Calculated properties

orthorhombic SnSi3 [Fmm2] by r2SCAN -> formation energy from the elements 0.21 eV per atom
orthorhombic In4GaSb5 [Imm2] by rSCAN (remark: doubtful: it includes the strain energy of another functional's geometry) -> formation energy from the elements -0.23 eV per atom
BiSbTe3 [R3m], sheet, 1 layer by PBE+D3 -> formation energy from the elements -0.11 eV per atom
monoclinic Ni3In2Bi2 [C2/m] by SevenNet-0 (machine-learned potential) -> formation energy from the elements -0.08 eV per atom
orthorhombic In4Ga2Al2Sb3As5 [Amm2] by r2SCAN (remark: doubtful: it includes the strain energy of another functional's geometry) -> formation energy from the elements -0.35 eV per atom
orthorhombic Al4Ta3NbO16 [Immm] by PBE (remark: doubtful: it includes the strain energy of another functional's geometry) -> formation energy from the elements -2.87 eV per atom
orthorhombic Zn2SnO4 [Pbam] by PBE -> formation energy from the elements -1.49 eV per atom
orthorhombic ZrPtSi [Pnma] by PBEsol -> formation energy from the elements -1.24 eV per atom
orthorhombic Zn3CdTe2Se2 [Cmm2] by optB88-vdW (remark: doubtful: it includes the strain energy of another functional's geometry) -> formation energy from the elements -0.58 eV per atom
tetragonal Si3C2Ge [I-4m2] by MACE-MPA-0 (machine-learned potential) -> formation energy from the elements 0.04 eV per atom
monoclinic Ga2Al2SbAs3 [Cm] by SevenNet-0+D3(BJ) (machine-learned potential) -> formation energy from the elements -0.31 eV per atom
tetragonal ZrMoTe8 [P422] by PBEsol -> formation energy from the elements -0.37 eV per atom
trigonal CsTlTiF6 [P3m1] by PBEsol -> formation energy from the elements -3.02 eV per atom
triclinic AlIn2Ga2Sb5 [P1] by PBEsol -> formation energy from the elements -0.10 eV per atom
orthorhombic InAlO3 [Imma] by PBE -> formation energy from the elements -2.20 eV per atom
WTiTe2Se2, sheet by PBE -> formation energy from the elements -0.47 eV per atom
trigonal LiInTe2 [P3m1] by PBE+D3(BJ) (remark: doubtful: it includes the strain energy of another functional's geometry) -> formation energy from the elements -0.51 eV per atom
La2YLuO6 [Cm] by PBE -> formation energy from the elements -3.48 eV per atom
hexagonal Ga2TeSe [P-6m2] by SCAN (remark: doubtful: it includes the strain energy of another functional's geometry) -> formation energy from the elements -0.46 eV per atom
tetragonal Na2Li4CdCl8 [I4/mmm] by PBE -> formation energy from the elements -1.68 eV per atom
monoclinic ZrTa2C3 [P21/m] by PBEsol -> formation energy from the elements -0.80 eV per atom
HfZrTi2NbN5 [Imm2] by revTPSS (remark: doubtful: it includes the strain energy of another functional's geometry) -> formation energy from the elements -1.67 eV per atom
monoclinic InGaPSb [Cm] by vdW-DF (remark: doubtful: it includes the strain energy of another functional's geometry) -> formation energy from the elements -0.10 eV per atom
monoclinic Hf2TaTiSi8 [Pm] by LDA (remark: doubtful: it includes the strain energy of another functional's geometry) -> formation energy from the elements -0.59 eV per atom
cubic Li4AlGa3C4 [P-43m] by r2SCAN+D3(BJ) -> formation energy from the elements -0.04 eV per atom
ZnCd2Hg3Te6 [P1] by r2SCAN -> formation energy from the elements -0.37 eV per atom
orthorhombic CaBi2 [Cmcm] by PBE (remark: doubtful: it includes the strain energy of another functional's geometry) -> formation energy from the elements -0.53 eV per atom
Pb2CGe [R3m] by PBE (remark: doubtful: it includes the strain energy of another functional's geometry) -> formation energy from the elements 1.01 eV per atom
monoclinic AgSbBr4 [P2/m] by SCAN (remark: doubtful: it includes the strain energy of another functional's geometry) -> formation energy from the elements -0.67 eV per atom
monoclinic Bi2Te2Se [P2/m] by RPBE+D3 -> formation energy from the elements -0.29 eV per atom [expt.: Bi2Te2Se (R-3m): formation enthalpy = -112 kJ/mol, or -0.232 eV/atom]
monoclinic Mo6C5 [C2/m] by LDA (remark: doubtful: it includes the strain energy of another functional's geometry) -> formation energy from the elements -0.06 eV per atom
monoclinic NiPdSi2 [P21] by MACE-MPA-0 (machine-learned potential) -> formation energy from the elements -0.39 eV per atom